At the r2SCAN+U level, Tl2Ni2O5 (space group P4/mmm, no. 123) shows a bandgap calculated with spin–orbit coupling (SOC) of 0.00 eV. According to HSE06, Rb2Au3Tl (space group Pmma, no. 51) has a bandgap calculated with spin–orbit coupling (SOC) of 0.00 eV. According to HSE06, CaLa2HfP4 (space group P2/m, no. 10) has a bandgap calculated with spin–orbit coupling (SOC) of 0.00 eV. According to HSE06, MgAu5Bi (space group P4/mmm) has a bandgap calculated with spin–orbit coupling (SOC) of 0.00 eV. According to HSE06, ordered RbAlSn0.5Si0.5 (space group P4mm, no. 99) has a bandgap calculated with spin–orbit coupling (SOC) of 0.00 eV. At the r2SCAN level, Cu2AuGeS4 (space group I-42m, no. 121) shows a bandgap calculated with spin–orbit coupling (SOC) of 0.00 eV. At the r2SCAN level, PtCuSi (space group Pnma) shows a bandgap calculated with spin–orbit coupling (SOC) of 0.00 eV. According to r2SCAN, FeNi2Pt8 (space group C2/m) has a bandgap calculated with spin–orbit coupling (SOC) of 0.00 eV.